With SevenNet-0+D3(BJ) (machine-learned potential), we obtain for GaAl2N3 [Pm] a cell volume per atom of 10.8 Å^3/atom.

Calculations on AlInN2 [P4/mmm] with MACE-MPA-0 (machine-learned potential) yield a cell volume per atom of 11.0 Å^3/atom.